Calculated properties

formula & space group & theory & ρλ product along the least favorable axis [×10⁻¹⁶ Ω m²] \\
\hline
monoclinic Co2Ho3Ge4 & C2/m & r2SCAN meta-GGA & 45.8 \\
MgZrZn17 & R3m & r2SCAN meta-GGA & 23.9 \\